amorphous In-Ga-Zn oxide (In:Ga:Zn = 3:1:1), nearest metal to an H on metal at interstitial H (charge -1) by LAK ΔSCF on r2SCAN geometries (remark: not checked against measurements; a learned potential made the glass; some sites aren't minima in HSE06; some sites include a lasting rearrangement of the glass; most sites probably have a lower form) => site-to-site variation (1σ) in the In 3d core-level shift across the 18 sites where the atom in question is In 0.19 eV